Simulation summary

With r²SCAN+rVV10, we obtain for BaSrCu$_2$ (P6$_3$mc) a mean interband ε2 from 800 to 2500 nm of 33.